{"compound": "Hf2GeSiO8", "space_group": "P-4m2", "system": "+1% biaxial strain in the (001) plane", "method": "PET-MAD-S 1.6+D3(BJ) (machine-learned potential)", "atomic volume [Å³/atom]": 11.8}